LAK on r²SCAN geometries predicts that MgZnO2 (Pmc2₁) with In replacing 3.12% of the Mg atoms, a dopant density of 6.6×10²⁰ cm⁻³ (ordered alloy, neutral dopants in a periodic supercell, undoped r2SCAN lattice parameters, without SOC) (remark: not checked against measurements) has a Fermi level relative to the conduction band minimum of 0.663 eV.

LAK on r²SCAN geometries predicts that MgZnO2 (Pmc2₁) with Zr replacing 3.12% of the Mg atoms, a dopant density of 6.6×10²⁰ cm⁻³ (ordered alloy, neutral dopants in a periodic supercell, undoped r2SCAN lattice parameters, without SOC) (remark: not checked against measurements) has an electron Fermi energy (EF − Ec) with the donors replaced by host atoms and their electrons compensated by jellium of 1.087 eV.

r²SCAN gives hexagonal ZnO (P63mc) in which As substitutes for 1.39% of the Zn (dopant concentration 5.9×10²⁰ cm⁻³) (neutral dopants repeated periodically, r2SCAN lattice constants of the undoped host, site symmetry m (Cs), SOC neglected) (remark: not checked against measurements; another form is close in energy, and other methods may prefer it) an electron Fermi energy (EF − Ec) from the unperturbed host band structure at the same carrier concentration of 0.869 eV and a rigid-band density of states at the Fermi level of the undoped host at the same electron concentration of 1.4e+21 per eV per cm³.

r²SCAN gives BP (F-43m) with Se on 6.25% of the P sites (2.7×10²¹ cm⁻³) (periodic array of neutral dopants, at the undoped r2SCAN lattice, no spin-orbit coupling) (remark: not checked against measurements) an electron Fermi energy (EF − Ec) from the unperturbed host band structure at the same carrier concentration of 0.468 eV and a rigid-band density of states at the Fermi level of the undoped host at the same electron concentration of 9.4e+21 per eV per cm³.

r²SCAN gives hexagonal ZnO (P63mc) in which H substitutes for 1.39% of the O (dopant concentration 5.9×10²⁰ cm⁻³) (neutral dopants arranged periodically, fixed undoped r2SCAN cell, without spin-orbit interaction) (remark: not checked against measurements) an electron Fermi energy (EF − Ec) with the donors replaced by host atoms and their electrons compensated by jellium of 0.872 eV.

TASK on r²SCAN geometries gives Br-substituted InGaZnO4 (R3m, 2.78% of the O sublattice, 1.4×10²¹ cm⁻³) (Ga/Zn layer-ordered crystal, charge-neutral dopants repeated periodically, Ga_1Zn_3-coordinated Cs site, cell at the pristine-host r2SCAN lattice, spin-orbit omitted) (remark: not checked against measurements) an electron Fermi energy (EF − Ec) from the unperturbed host band structure at the same carrier concentration of 1.249 eV and a rigid-band density of states at the Fermi level of the undoped host at the same electron concentration of 2.1e+21 per eV per cm³.

HSE06 on r²SCAN geometries predicts that heavily doped InSb (F-43m) with 6.25% substitution of Sb by S ([S] = 9.0×10²⁰ cm⁻³) (neutral dopant repeated periodically, cell clamped at the dopant-free r2SCAN+rVV10 lattice, SO coupling ignored) (remark: not checked against measurements; the sampled k-points may miss some valleys) has an electron Fermi energy (EF − Ec) with the donors replaced by host atoms and their electrons compensated by jellium of 1.131 eV.

r²SCAN on r²SCAN+rVV10 geometries predicts that Cl_Se-substituted γ-InSe (R3m) at an Cl fraction of 2% on the Se site, 3.4×10²⁰ cm⁻³ (bulk layered crystal, ordered array of neutral dopants, site bonded to 3 In in the upper half of its layer (along z), undoped r2SCAN+rVV10 lattice, no SOC) (remark: not checked against measurements; the sampled k-points may miss some valleys) has an electron Fermi energy (EF − Ec) with the donors replaced by host atoms and their electrons compensated by jellium of 0.724 eV.

TASK on r²SCAN geometries gives α-phase Ga2O3 (space group R-3c) with 2.08% of the O atoms replaced by F (1.3×10²¹ cm⁻³) (neutral dopants arranged periodically, fixed undoped r2SCAN cell, without spin-orbit interaction) (remark: not checked against measurements) an electron Fermi energy (EF − Ec) from the unperturbed host band structure at the same carrier concentration of 1.208 eV and a rigid-band density of states at the Fermi level of the undoped host at the same electron concentration of 2e+21 per eV per cm³.

r²SCAN predicts that antimony-doped cubic SrTiO3 (space group Pm-3m), 3.7% Ti-site substitution, 6.2×10²⁰ cm⁻³ (neutral dopants arranged periodically, fixed undoped r2SCAN cell, without spin-orbit interaction) (remark: not checked against measurements; forms that distort the whole host were lower) has a Fermi level relative to the conduction band minimum of 0.108 eV.

LAK on r²SCAN geometries predicts that SrTiO3 in the cubic Pm-3m structure with 6.25% of the Ti atoms replaced by W (1.0×10²¹ cm⁻³) (neutral dopants arranged periodically, fixed undoped r2SCAN cell, without spin-orbit interaction) (remark: not checked against measurements) has an electron Fermi energy (EF − Ec) from the unperturbed host band structure at the same carrier concentration of 0.214 eV and a rigid-band density of states at the Fermi level of the undoped host at the same electron concentration of 1.7e+22 per eV per cm³.

HSE06 on r²SCAN geometries gives SrTiO3 in the cubic Pm-3m structure with 2.08% of the O atoms replaced by F (1.0×10²¹ cm⁻³) (neutral dopants arranged periodically, fixed undoped r2SCAN cell, without spin-orbit interaction) (remark: not checked against measurements; forms that distort the whole host were lower) a Fermi level relative to the conduction band minimum of 0.174 eV.